compound & symmetry & case & method & remark & result \\
\hline
wurtzite ZnO & P63mc & vacancy of O next to a vacancy of Zn, charge 0, atom: Zn with 3 O at 1.89 to 1.90 Å, 2.4 Å from the defect & r²SCAN ΔSCF & such values missed their lab check, which had only other elements & ΔE$_B$(Zn 2p) relative to the perfect crystal 1.07 eV; initial-state Zn 2p binding-energy shift with respect to the pristine crystal 1.27 eV; final-state contribution to the Zn 2p core-level shift relative to the perfect crystal -0.20 eV \\
amorphous oxide of In and Zn in the atomic ratio 1:5 & - & Zn atom (neighbours O at 1.92, 2.05 and 2.05 Å; H at 1.66 Å; nearest metal Zn at 2.72 Å; 1.66 Å from the defect) at an O vacancy holding one H (charge -1; as H on metal; the missing O was bonded to 1 In and 3 Zn; nearest metals Zn at 1.8 Å, Zn at 2.2 Å, In at 2.3 Å, Zn at 2.5 Å and Zn at 3.1 Å) & r²SCAN ΔSCF & not checked against measurements; a learned potential made the glass; it may ionize in a larger cell; metals trap two of the electrons, and in HSE06 such forms are almost never as stable as charge +1; without the cell's charged background, about 0.2 eV higher per unit of positive charge & Zn 2p core-level binding energy shift relative to the Zn average in the defect-free film 0.39 eV \\
amorphous In-Zn oxide (In:Zn = 1:3) & - & Zn atom (with a share of the trapped electrons; neighbours O at 1.92, 1.99 and 2.13 Å; nearest metal Zn at 2.39 Å; 1.83 Å from the defect) at an O vacancy holding one H (charge -1; as H on metal; the missing O was bonded to 1 In and 3 Zn; nearest metals Zn at 1.5 Å, Zn at 1.7 Å, Zn at 1.8 Å, Zn at 2.6 Å and Zn at 2.9 Å) & LAK ΔSCF on r²SCAN geometries & not checked against measurements; a learned potential made the glass; metals trap two of the electrons, and in HSE06 such forms are almost never as stable as charge +1; without the cell's charged background, about 0.2 eV higher per unit of positive charge & Zn 2p core-level binding energy shift relative to the Zn average in the defect-free film 0.29 eV \\
am-InGaZnO$_4$ & - & Zn atom (with a share of the trapped electrons; neighbours O at 2.03, 2.04, 2.09 and 2.26 Å; nearest metal In at 2.64 Å; 1.91 Å from the defect) at an O vacancy (charge 0; the missing O was bonded to 1 In, 1 Ga and 2 Zn; nearest metals In at 1.7 Å, Zn at 1.9 Å, Zn at 2.1 Å, Ga at 2.6 Å and In at 3.3 Å) & LAK ΔSCF on r²SCAN geometries & not checked against measurements; a learned potential made the glass & Zn 2p core-level binding energy shift relative to the Zn average in the defect-free film -0.22 eV \\
a-InGaZnO (In:Ga:Zn = 2:2:1) & - & Zn atom (neighbours O at 1.88, 2.01 and 2.14 Å; H at 1.61 Å; nearest metal In at 3.27 Å; 1.61 Å from the defect) at interstitial H (charge -1; as H on metal; nearest metals Zn at 1.6 Å, In at 2.1 Å, Ga at 2.7 Å, In at 2.8 Å and In at 3.3 Å) & r²SCAN ΔSCF & not checked against measurements; a learned potential made the glass; usually not the lowest form at this charge; includes a lasting rearrangement of the glass; without the cell's charged background, about 0.2 eV higher per unit of positive charge & Zn 2p core-level binding energy shift relative to the Zn average in the defect-free film -0.14 eV \\
a-InGaZnO (In:Ga:Zn = 1:1:2) & - & Zn atom (neighbours O at 2.02, 2.10, 2.15 and 2.27 Å; H at 1.69 Å; nearest metal In at 3.01 Å; 1.69 Å from the defect) at an O vacancy holding two H (charge 0; as two H on metals; the missing O was bonded to 1 In and 3 Zn; nearest metals Zn at 1.8 Å, In at 2.1 Å, Zn at 2.1 Å, Zn at 2.6 Å and Zn at 3.5 Å) & HSE06 ΔSCF on r²SCAN geometries & not checked against measurements; a learned potential made the glass & Zn 2p core-level binding energy shift relative to the Zn average in the defect-free film 0.30 eV \\
amorphous In-Ga-Zn oxide (In:Ga:Zn = 1:1:4) & - & Zn atom (with a share of the trapped electrons; neighbours O at 1.99, 1.99 and 2.01 Å; nearest metal Zn at 2.64 Å; 1.71 Å from the defect) at an O vacancy (charge 0; the missing O was bonded to 4 Zn; nearest metals Zn at 1.7 Å, Zn at 1.8 Å, Zn at 2.0 Å, Zn at 2.1 Å and Zn at 2.8 Å) & r²SCAN ΔSCF & not checked against measurements; a learned potential made the glass & Zn 2p core-level binding energy shift relative to the Zn average in the defect-free film -0.06 eV \\
amorphous oxide of Ga and Zn in the atomic ratio 1:5 & - & Zn atom (with a share of the trapped electrons; neighbours O at 1.99, 2.00 and 2.12 Å; nearest metal Zn at 2.46 Å; 1.77 Å from the defect) at an O vacancy holding one H (charge -1; as H on metal; the missing O was bonded to 4 Zn; nearest metals Zn at 1.4 Å, Zn at 1.6 Å, Zn at 1.8 Å, Zn at 2.2 Å and Zn at 3.6 Å) & r²SCAN ΔSCF & not checked against measurements; a learned potential made the glass; metals trap two of the electrons, and in HSE06 such forms are almost never as stable as charge +1; without the cell's charged background, about 0.2 eV higher per unit of positive charge & Zn 2p core-level binding energy shift relative to the Zn average in the defect-free film 0.20 eV \\
amorphous oxide of Ga and Zn in the atomic ratio 1:2 & - & Zn atom (neighbours O at 1.92, 1.94, 1.97 and 2.17 Å; nearest metal Ga at 2.91 Å; 2.41 Å from the defect) at interstitial H (charge +1; as a hydroxyl; nearest metals Zn at 2.3 Å, Zn at 2.4 Å, Ga at 2.5 Å, Zn at 2.5 Å and Zn at 2.6 Å) & HSE06 ΔSCF on r²SCAN geometries & not checked against measurements; a learned potential made the glass; without the cell's charged background, about 0.2 eV higher per unit of positive charge & Zn 2p core-level binding energy shift relative to the Zn average in the defect-free film 0.69 eV \\
amorphous oxide of In and Zn in the atomic ratio 1:1 & - & nearest metal to an H on metal at interstitial H (charge -1) & r²SCAN ΔSCF & not checked against measurements; a learned potential made the glass; without the cell's charged background, about 0.2 eV higher per unit of positive charge; some sites may ionize in a larger cell; some sites include a lasting rearrangement of the glass; most sites probably have a lower form & Zn 2p ⟨ΔE$_b$⟩ over 10 Zn sites (zero at the mean Zn binding energy of the film without defects) 0.00 eV; lower end of the range of Zn 2p binding-energy shifts ΔE$_b$ at 10 Zn sites (zero at the Zn mean of the film without defects) -0.42 eV; ΔBE(Zn 2p) relative to the Zn mean in the defect-free film (max of 10 Zn sites) 0.43 eV; ΔE$_B$(Zn 2p) averaged over the 7 sites with a first coordination shell of 3 O and 1 H, measured from the mean Zn value in the film without defects 0.06 eV; ΔE$_B$(Zn 2p) averaged over the 3 sites with a first coordination shell of 4 O and 1 H, measured from the mean Zn value in the film without defects -0.12 eV \\
amorphous oxide of Ga and Zn in the atomic ratio 1:1 & - & Zn atom (neighbours O at 1.94, 1.95 and 2.03 Å; H at 1.61 Å; nearest metal Ga at 3.05 Å; 1.61 Å from the defect) at an O vacancy holding one H (charge +1; as H on metal; the missing O was bonded to 2 Ga and 1 Zn; nearest metals Zn at 1.9 Å, Ga at 2.1 Å, Ga at 2.2 Å, Ga at 3.2 Å and Zn at 3.2 Å) & HSE06 ΔSCF on r²SCAN geometries & not checked against measurements; a learned potential made the glass; without the cell's charged background, about 0.2 eV higher per unit of positive charge & Zn 2p core-level binding energy shift relative to the Zn average in the defect-free film 0.00 eV \\
a-InGaZnO (In:Ga:Zn = 5:1:3) & - & nearest metal to an H on metal at interstitial H (charge -1) & HSE06 ΔSCF on r²SCAN geometries & not checked against measurements; a learned potential made the glass; without the cell's charged background, about 0.2 eV higher per unit of positive charge; some sites include a lasting rearrangement of the glass; most sites probably have a lower form & ΔE$_B$(Zn 2p) averaged over the 3 sites with a first coordination shell of 3 O and 1 H, measured from the mean Zn value in the film without defects -0.11 eV; ΔE$_B$(Zn 2p) averaged over the 4 sites with a first coordination shell of 4 O and 1 H, measured from the mean Zn value in the film without defects -0.19 eV \\
a-InGaZnO (In:Ga:Zn = 3:1:2) & - & Zn atom (neighbours O at 1.89, 1.97 and 2.07 Å; H at 1.62 Å; nearest metal Zn at 2.62 Å; 1.62 Å from the defect) at an O vacancy holding two H (charge 0; as two H on metals; the missing O was bonded to 2 In, 1 Ga and 1 Zn; nearest metals In at 2.1 Å, In at 2.1 Å, Ga at 2.3 Å, Zn at 2.8 Å and Ga at 3.3 Å) & LAK ΔSCF on r²SCAN geometries & not checked against measurements; a learned potential made the glass; includes a lasting rearrangement of the glass & Zn 2p core-level binding energy shift relative to the Zn average in the defect-free film -0.35 eV \\
amorphous Al$_2$O$_3$ on an amorphous InGa$_3$Zn$_2$O$_8$ substrate & - & Zn atom (bonded to 3 O at 1.87 to 1.98 Å; 3.3 Å into the amorphous InGa3Zn2O8 from the interface) in a stack & HSE06 ΔSCF & atoms' shifts narrowly missed their lab check; one small model of the interface & Zn 2p binding energy shift relative to the average inside the amorphous InGa$_3$Zn$_2$O$_8$ 0.01 eV \\
amorphous In-Ga-Zn oxide (In:Ga:Zn = 2:1:2) & - & Zn atom (neighbours O at 1.97, 1.99 and 2.05 Å; H at 1.63 Å; nearest metal Zn at 2.85 Å; 1.63 Å from the defect) at an O vacancy holding two H (charge 0; as two H on metals; the missing O was bonded to 1 In, 1 Ga and 2 Zn; nearest metals Zn at 2.0 Å, Zn at 2.0 Å, Ga at 2.5 Å, In at 2.8 Å and Zn at 3.1 Å) & LAK ΔSCF on r²SCAN geometries & not checked against measurements; a learned potential made the glass; includes a lasting rearrangement of the glass & Zn 2p core-level binding energy shift relative to the Zn average in the defect-free film 0.65 eV \\
a-InGaZnO (In:Ga:Zn = 4:2:3) & - & random atom, pristine & HSE06 ΔSCF on r²SCAN geometries & not checked against measurements; a learned potential made the glass & Zn 2p binding energy minus its mean over Zn atoms in the defect-free film, lowest of 12 sites -0.35 eV; Zn 2p BE shift vs. the defect-free film's Zn mean (highest of 12 sites) 0.83 eV; 1-sigma scatter of the zinc 2p core-electron binding energy shift (ΔCEBE) across 12 sites 0.38 eV \\